Computed values

With HSE06@PBE, we obtain for K2Se (Fm-3m, no. 225) (on the lattice of Rb2Se) a computed smallest direct gap of 2.659 eV.